First-principles data

a-InGaZnO4 (cooling rate 270 K/ps), O atom (bonded to 3 In and 1 Zn; 3.94 Å from the defect) at interstitial H (charge -1; as H on metal; nearest metals Ga at 1.6 Å, Zn at 2.3 Å, Zn at 2.5 Å, In at 3.1 Å and Ga at 3.1 Å) / HSE06 on r²SCAN geometries (remark: such values missed their lab check; a learned potential made the glass; usually not the lowest form at this charge) / oxygen-17 quadrupolar coupling C_Q -2.37 MHz